DFT results

- Ti$_{3}$Sn$_{7}$O$_{20}$ (space group No. 65), neutral Ti vacancy, site 4l at 0 0.5 0.3, Ti-rich: DFT (r2SCAN) change in total magnetization 0.0 μB